DFT results

TaNb2Mn3 [P4/mmm] by HSEsol -> DOS within ~0.2 eV of EF 0.185 states/eV per atom
Mg2AuRh [Fm-3m] by PBEsol -> DOS within ~0.2 eV of EF 0.485 states/eV per atom, Fermi-surface average of vF 6.102 10⁵ m/s, direction-averaged Drude plasma frequency 6.736 eV, ⟨ρλ⟩ (orientational average) 8.166 10⁻¹⁶ Ω m²
RuCuAl [P4/nmm, no. 129], using the FeCuAl cell parameters by LDA (VWN) -> DOS within ~0.2 eV of EF 0.765 states/eV per atom
TiNi2P2 [I4/mmm, no. 139], using the ScNi2P2 cell parameters by LDA -> DOS within ~0.2 eV of EF 0.482 states/eV per atom
Mg2YSi2 [P4/mmm, no. 123], under biaxial strain of -1.6% in the (001) plane by PBEsol -> DOS within ~0.2 eV of EF 0.383 states/eV per atom, energy difference ΔE with respect to the unstrained lattice 4.933 meV/atom, avg. in-plane stress (+ = tension) -2.500 GPa
La4Mg3Ga [R-3m, no. 166], 2 GPa by PBEsol -> DOS within ~0.2 eV of EF 0.937 states/eV per atom
D022 TaPd3, under biaxial strain of +3% in the (001) plane by revTPSS -> DOS within ~0.2 eV of EF 0.387 states/eV per atom, Fermi-surface average of vF 5.046 10⁵ m/s, energy difference ΔE with respect to the unstrained lattice 25.54 meV/atom, avg. in-plane stress (+ = tension) 8.443 GPa
Ti5Al [Cmmm] by HSE06 -> DOS within ~0.2 eV of EF 0.841 states/eV per atom
InBiO2 [P63/mmc, no. 194] by r2SCAN+SOC -> DOS within ~0.2 eV of EF 0.157 states/eV per atom
Pd2CuSn [I4/mmm, no. 139], under biaxial strain of -3% in the (010) plane by HSE06 -> DOS within ~0.2 eV of EF 0.268 states/eV per atom, Fermi-surface average of vF 11.18 10⁵ m/s, avg. in-plane stress (+ = tension) -2.464 GPa
ZrAl2Ga [P4/mmm, no. 123] by BEEF-vdW -> DOS within ~0.2 eV of EF 0.456 states/eV per atom, Fermi-surface average of vF 7.184 10⁵ m/s
ordered LaGe0.5Si0.5 [Amm2, no. 38] by HSE06 -> DOS within ~0.2 eV of EF 0.651 states/eV per atom, Fermi-surface average of vF 3.607 10⁵ m/s